HSE06 + SOC run on Ge0.875Sn0.125/Si0.03125Ge0.96875 on Si0.46875Ge0.53125(001) finished: electron barrier from the first layer into the second = 0.125 eV, hole barrier from the first layer into the second = 0.290 eV, calculated second layer's gap = 0.721 eV
r2SCAN+rVV10 run on film of rhombohedral gallium fluoride (011̄2) on monoclinic indium tantalate (010) finished: work of separation = 1.12 J/m², shortest distance across = 1.96 Å, interface dipole = 2.64 eV
r2SCAN+rVV10 run on film of cubic ScNi₂ (110) on orthorhombic dimolybdenum carbide (010) finished: work of separation = 4.69 J/m², shortest distance across = 1.84 Å, contact potential = -0.185 eV
r2SCAN+rVV10 run on film of cubic boron arsenide (111)B on hexagonal tungsten diselenide (0001) finished: shortest distance across = 3.66 Å
r2SCAN+rVV10 with HSE06 band edges run on PtTeS on GaGeTe (remark: unreliable, as it has next to no gap; this method failed a lab check: barrier for holes) finished: hole barrier from the lower sheet into the upper = 0.741 eV
r2SCAN+rVV10 run on film of monoclinic lanthanum tantalate (001) on orthorhombic yttrium scandate (001), fit 4 finished: work of separation = 1.97 J/m², shortest distance across = 1.97 Å, interface dipole = -0.0600 eV
DFT (r2SCAN) run on strontium pyroniobate (100) surface in Fd3̄m finished: surface energy = 1.24 J/m2
a dielectric-dependent hybrid + SOC run on β-(Al₀.₆₂₅Ga₀.₃₇₅)₂O₃/β-AlGaO₃ heterostructure, strained to β-Ga₂O₃ (010) finished: electron barrier from the first layer into the second = -0.187 eV, calculated first layer's gap = 6.37 eV, calculated second layer's gap = 6.12 eV
DFT (r2SCAN) run on BeSn on amorphous HfO2 (remark: a learned potential made the glass) finished: work function of the parted electrode = 4.16 eV, unrelaxed work of separation = 1.94 J/m²
r2SCAN+rVV10 with HSE06 band edges run on gallium selenide (0001) [P6̄m2]/tetragonal lead titanate (100) heterointerface finished: valence offset (film less substrate) = 0.492 eV, conduction offset (film less substrate) = -0.585 eV
r2SCAN+rVV10 with HSE06 band edges run on film of cubic gold (111) on orthorhombic YCuS₂ (001) (remark: this method failed a lab check: a barrier's change between two metals on one substrate) finished: electron barrier = 0.997 eV, hole barrier = 1.65 eV
r2SCAN+rVV10 run on film of hexagonal Ti₂AlN (0001) on monoclinic zinc diarsenide (010) finished: shortest distance across = 2.43 Å, interface dipole = 0.0124 eV